DFT results

PBE run on VGe2Sb (R3m) finished: volume per atom = 20.7 Å3/atom